Computed values

Task: estimate the HSE12s result for the (100) surface of WV2O6 (P42/mnm) (7.0 Å film) (remark: doubtful: the run may have ended in a false, metastable or unconverged electronic or spin state).
Answer: largest atomic spin magnetic moment 1.629 Bohr magnetons

Task: estimate the TASK result for Bi2CuFeO6 (R3) (remark: not the ground state; doubtful).
Answer: largest atomic spin magnetic moment 3.894 Bohr magnetons

Task: estimate the PBEsol result for an ultrathin sheet of Cr2PdTe6 (remark: doubtful: the moment doesn't fit the electron count, so bands are partly filled on this k-mesh).
Answer: largest atomic spin magnetic moment 2.746 Bohr magnetons

Q: What does PBEsol give for a niobium substitutional on silicon (site 1 of 2) in two-layer pseudowollastonite (monocalcium silicate) (C2/c) (sublattice concentration 1/6) (remark: doubtful: two programs disagree under PBEsol)?
A: The largest atomic spin magnetic moment is 0.384 Bohr magnetons.

Q: What does AM05 give for the (100) facet of MnNbO4 (I-4m2) (thickness t = 3.9 Å)?
A: The largest atomic spin magnetic moment is 3.603 Bohr magnetons.

Task: estimate the HSE06 result for the (001) facet of scheelite-type holmium vanadate (thickness t = 11.1 Å).
Answer: largest atomic spin magnetic moment 3.942 Bohr magnetons

Q: What does PBEsol give for the (0001) facet of In2Pd4Ti3 (P-3m1) (thickness t = 8.5 Å) (remark: doubtful)?
A: The largest atomic spin magnetic moment is 0.000 Bohr magnetons.

Q: What does HISS give for the (10-11) surface of CoAs2O6 (P-31m) (9.1 Å film) (remark: not the ground state)?
A: The largest atomic spin magnetic moment is 2.749 Bohr magnetons.

Q: What does HSE06 give for the (111) facet of Br6K2V (Fm-3m) (thickness t = 17.6 Å)?
A: The largest atomic spin magnetic moment is 1.083 Bohr magnetons.

Q: What does r2SCAN give for the (010) facet of gadolinium orthotantalate (P2/c) (thickness t = 16.4 Å)?
A: The largest atomic spin magnetic moment is 6.751 Bohr magnetons.

Q: What does mBJ give for copper silicofluoride (P-1)?
A: The largest atomic spin magnetic moment is 0.915 Bohr magnetons.

Task: estimate the r2SCAN+rVV10 result for a neutral Pb vacancy (site 1 of 3) in Pb4SSe3 (Pmm2) (32-atom cell).
Answer: largest atomic spin magnetic moment 0.003 Bohr magnetons

Q: What does r2SCAN give for a nitrogen substitutional on oxygen in CaCo3O12V4 (Im-3) (sublattice concentration 1/24) (remark: doubtful: the cells may differ in a second way, such as a distortion that only some of them made, so their differences needn't come from the stated change)?
A: The largest atomic spin magnetic moment is 2.535 Bohr magnetons.

Task: estimate the HSE06 result for CoF6MgTl2 (Fm-3m).
Answer: largest atomic spin magnetic moment 2.793 Bohr magnetons

Task: estimate the HSE06+D3(BJ) result for VMoS2TeSe (Pm).
Answer: largest atomic spin magnetic moment 1.304 Bohr magnetons

Task: estimate the PBEsol+U result for a tin substitutional on vanadium in palmierite-type strontium orthovanadate (25% Sn substitution) (remark: doubtful: the cell's symmetry or starting geometry may have kept it from a lower structure).
Answer: largest atomic spin magnetic moment 0.254 Bohr magnetons